Calculated properties

Compound; Space group; Case; Method; Remark; Result
orthorhombic ordered Na2Zn0.5Cd0.5S2(001) surface; No. 23; d_slab = 5.4 Å; LDA; doubtful: it includes the strain energy of another functional's geometry; surface energy γ 0.43 J m⁻²
TaNbWSe4S2; Cm; -; optB88-vdW; doubtful: it includes the strain energy of another functional's geometry; E_f -0.88 eV atom⁻¹
monoclinic SnZrSe4; No. 10; Te_Se center (next to 2 Sn and 1 Zr), 1 out of 16; LDA; doubtful: it includes the strain energy of another functional's geometry; energy of substitution 0.52 eV
rhombohedral thallium hexafluorophosphate (TlPF6); No. 166; K_Tl center, 1 out of 4; PET-OMat-S (machine-learned potential); -; energy of substitution -2.16 eV
cubic NiW3(111) surface; No. 221; d_slab = 4.5 Å; PBE; -; density of states within about 0.2 eV of the Fermi energy 1.118 states/eV per atom
tetragonal TiZr2N3; No. 139; Bi_Zr center, 1 out of 10; PBE; -; energy of substitution 7.46 eV
monoclinic Ni2Fe3(100) surface; No. 12; d_slab = 5.7 Å; AM05; -; "density of states within about 0.2 eV of the Fermi energy 1.117 states/eV per atom; spin polarization near the Fermi level -58.64 %; largest single-site spin moment (m_max) 2.667 μ_B"
orthorhombic WTi2Si6; No. 21; Vac_W^0 center, 36-atom simulation cell, with respect to the elemental phases; PBEsol; -; E_f 3.60 eV